[r2SCANh+SOC] Ba2CuAgCd2S5 (space group Cm): cell volume per atom = 23.8 Å3/atom
[HSE06 hybrid DFT] BeZn2STe2 (space group P6_3mc), +3% biaxial strain in the (11-20) plane: calculated smallest direct gap = 1.134 eV, energy difference ΔE with respect to the unstrained lattice = 15.78 meV/atom, ⟨σ_∥⟩ (tension positive) = 3.444 GPa
[DFT (PBEsol)] SrCaSn2S4 (space group P2/m): ΔE_f = -1.29 eV atom⁻¹
[DFT (PBEsol)] KZrF5 (space group Immm), -1.5% biaxial strain in the (001) plane: energy difference ΔE with respect to the unstrained lattice = 3.150 meV/atom, ⟨σ_∥⟩ (tension positive) = -1.745 GPa
[HSE12s] Cs2RbKF4 (space group P2/m), on the lattice of Cs2RbTlF4 (remark: without LO-TO splitting): top zone-centre optical mode = 236 cm-1
[r2SCAN meta-GGA] Hf2TiV6Mn3 (space group Immm): cell volume per atom = 14.0 Å3/atom
[DFT-LDA] SrNiGa3 (space group I4mm): cell volume per atom = 18.1 Å3/atom
[DFT-LDA] HfTi3S3Se5 (space group P3m1) (remark: doubtful: it includes the strain energy of another functional's geometry): ΔE_f = -1.35 eV atom⁻¹
[r2SCAN meta-GGA] MgScAuPt (space group P4mm): in-plane ρλ product = 10.45 10⁻¹⁶ Ω m², ρλ product along [001] = 8.323 10⁻¹⁶ Ω m²
[DD-RSH-CAM] Zr2GeSnO8 (space group I-4): calculated smallest direct gap = 6.625 eV
[r2SCAN meta-GGA] MgGeSe2 (space group P-3m1): electron band mass = 0.17 m_e
[DFT (PBEsol)] In3PAsSb (space group P3m1): cell volume per atom = 29.3 Å3/atom
[HSE06 hybrid DFT] Ta4NiIr7 (space group C2/m): cell volume per atom = 14.9 Å3/atom
[r2SCAN meta-GGA] Ba3SrTa2O9 (space group P-3m1), +1% biaxial strain in the (0001) plane: lowest zone-center optical phonon frequency (negative if imaginary) = -87.03 cm-1, average high-frequency dielectric constant = 4.106, zero-frequency electronic refractive index (directional average) = 2.026, linear birefringence (e-ray index minus o-ray index) = -0.054
[r2SCAN meta-GGA] LaAuO2 (space group R-3m), +1% biaxial strain in the (0001) plane: calculated smallest direct gap = 2.861 eV
[DFT (PBEsol)] Zr2Co2NiIr (space group C2/m): lowest zone-center optical phonon frequency (negative if imaginary) = 44.16 cm-1
[DFT (PBEsol)] Na2ZnSiS2Se2 (space group Fmm2), +2.4% biaxial strain in the (010) plane: static dielectric constant κ = 8.2
[HSE06 hybrid DFT] SnO2 (space group Pnma), on the lattice of PbO2: calculated smallest direct gap = 2.293 eV; vs observed: unstrained SnO2 (P42/mnm): band gap = 3.5 eV (approximate)
[PBEsol+D4] H3SBr (space group R3m), -3% uniaxial strain along [1-100] (remark: without LO-TO splitting): top zone-centre optical mode = 2054 cm-1
[rVV10] CuFeSe2 (space group P-4m2) (remark: not the ground state): D(E) averaged from about 0.2 eV below to about 0.2 eV above E_F = 0.929 states/eV per atom, average electron speed at the Fermi level = 2.191 10⁵ m/s, spin polarisation near the Fermi level = -30.59 %, Hill shear modulus = 15.57 GPa, Hill Young's modulus E_H = 39.20 GPa, elastic stiffness constant C11 = 64.55 GPa
[HSE06 hybrid DFT] ScCuRhSi2 (space group I-4m2): lowest zone-center optical phonon frequency (negative if imaginary) = 125.8 cm-1
[DFT (PBEsol)] Ru4Al3Sn (space group Pmmm), on the lattice of Ru4Al3Ge: electron-phonon mass enhancement parameter λ = 0.311, average distance an electron travels between collisions at 300 K = 9.643 nm
[DFT (PBEsol)] NaLi2LaP2 (space group P-3m1): ΔE_f = -0.93 eV atom⁻¹
[HSE06 hybrid DFT] CsRbInGaO4 (space group I-4): calculated smallest direct gap = 3.960 eV
[HSE06 hybrid DFT] TiWSSe3 (space group P3m1) (remark: doubtful: it includes the strain energy of another functional's geometry): ΔE_f = -0.92 eV atom⁻¹
[DFT (PBEsol)] Y4HfZrN6 (space group C2/m): bulk modulus B_0 = 204 GPa
[GAM] Ta3NbCo4Si4 (space group P-43m): calculated VBM–CBM gap = 1.14 eV
[DFT-LDA] K3MgCoBiO6 (space group C2) (remark: doubtful: it includes the strain energy of another functional's geometry): ΔE_f = -1.56 eV atom⁻¹
[TASK] GdScCu2O2Te2 (space group P4mm): electron band mass = 1.15 m_e
[HSE06 hybrid DFT] LiLuZn (space group P-62m) (remark: without LO-TO splitting): top zone-centre optical mode = 393 cm-1
[r2SCAN meta-GGA] Ga2Al2AsSb3 (space group P3m1), -2% biaxial strain in the (11-20) plane: lowest zone-center optical phonon frequency (negative if imaginary) = 39.52 cm-1
[r2SCAN meta-GGA] La2YFe3Si6 (space group C2/m): D(E) averaged from about 0.4 eV below to about 0.4 eV above E_F = 0.703 states/eV per atom, highest Γ-point phonon frequency of the simulation cell = 387.2 cm-1, alloy formation enthalpy from the R-3m parent compounds LaFeSi2 and YFeSi2 = 14.21 meV/atom